* the aqueous equilibrium [MoO4]²⁻ + H3PO4 ⇌ [MoO3(HPO4)]²⁻ + H2O, ligand, in any protonation state: phosphate: LC-ωPBE-D3(BJ)/SMD//B3LYP-D4 with no outer waters (remark: not checked against measurements, and ωB97M-V/SMD's mean absolute error on binding constants is 9.3 log units) logarithm of the equilibrium constant (log_10 K) at 25 °C 10.1
* diamond (carbon), pair made of substitutional Sn and a C interstitial (Sn_C–Cᵢ), q = -2, point group Cs: DFT-r2SCAN (remark: the defect has a further local mode, which wasn't calculated) interatomic distance d_C–C from the defect C, averaged over 2 adjacent C atoms 1.345 Å, net μ_spin 0 μB
* amorphous indium zinc oxide with an atomic In:Zn ratio of 1:5, In atom (bonded to 5 O at 2.13 to 2.23 Å), pristine, quenched model 4: HSE06 on r2SCAN geometries (remark: such values missed their lab check, which had only other elements; a learned potential made the glass; the sign means little, as η is near 1) ¹¹⁵In quadrupole coupling C_Q (eQV_zz/h) -136 MHz
* α-cristobalite SiO₂(101) with 4.9 NH₂ per nm², etch step (*O)2Si(OH)2 + H2O(g) → (*O)Si(OH)3 + *OH (H2O breaking the Si-O back bond; once the site has reacted with 1 H2O), lateral cell size: 1.63 nm²: transition-state theory on r2SCAN+rVV10 (remark: this method missed its lab check on barriers; the surface is metastable, as it has a lower form) log10 of the forward rate per vacant site (s⁻¹) from the gas at a reactant partial pressure of 1 Torr and 25 °C -14.8, log10 of the forward rate per vacant site (s⁻¹) from the gas at a reactant partial pressure of 1 Torr and 250 °C -7.9, log10 of the forward rate per vacant site (s⁻¹) from the gas at a reactant partial pressure of 1 Torr and 600 °C -4.1, decadic logarithm of the barrier-crossing rate constant in s⁻¹ from the adsorbed state at 25 °C -12.3, decadic logarithm of the barrier-crossing rate constant in s⁻¹ from the adsorbed state at 250 °C -1.9, decadic logarithm of the barrier-crossing rate constant in s⁻¹ from the adsorbed state at 600 °C 3.7